With r2SCAN+rVV10, we obtain for the reaction Mo(CO)6 → Mo(CO)5* + CO at a full inhibitor layer of butanoic acid (bound by nPrCOOH + OH* → C4H7O2* + H2O; 3.4 per nm²) on a-SiO<sub>2</sub> with a surface OH coverage of 4.1 per nm² (cell footprint 1.45 nm²) (remark: one patch of a glass that a learned potential made; the slab has a lower form) a Bader charge of the reacting O atom at the transition state of -1.67 e, a Bader charge of the reacting Mo atom at the transition state of 1.41 e and a Bader charge of the reacting C atom at the transition state of 1.19 e. Calculations on the aqueous cleavage of the Si-H bond of SiH(GeH3)F-H (a cluster model of SiGe) by OH⁻ (3 further explicit waters, etchant at 1 mol/L, an alternative to the lowest path found, associative path) with r2SCAN-D4/SMD//B3LYP-D4 (remark: this method missed its lab check; rough, as a constrained structure stands in for a saddle) yield a Gibbs energy barrier at 25 °C (largest rise from the reactants or any minimum reached first) of 38.2 kJ/mol.